Computed values

| Formula | Case | Method | Remark | ¹¹⁵In Fermi contact hyperfine coupling [MHz] | ¹¹⁵In hyperfine interaction along the principal axis of weakest coupling [MHz] | ¹¹⁵In hyperfine coupling tensor principal component (intermediate in magnitude) [MHz] | Principal value of A(¹¹⁵In) with the largest magnitude [MHz] |
|---|---|---|---|---|---|---|---|
| amorphous InGaZnO4 of low density (4.75 g/cm³) | In atom (neighbours O at 2.05, 2.07, 2.10, 2.17 and 2.35 Å; nearest metal Zn at 2.91 Å; 4.66 Å from the defect) at interstitial H (charge 0; as H on metal; nearest metals Zn at 1.7 Å, Ga at 2.0 Å, Zn at 3.3 Å, Zn at 3.7 Å and In at 3.7 Å) | HSE06 on r2SCAN geometries | a learned potential made the glass; the structure isn't a minimum in HSE06; this method's Ga and In couplings were 30 to 70% too small in two measured radicals; the isotropic part lacks core polarization; this form is never the stable one in HSE06 | -64.6 | -60.6 | -65.2 | -67.9 |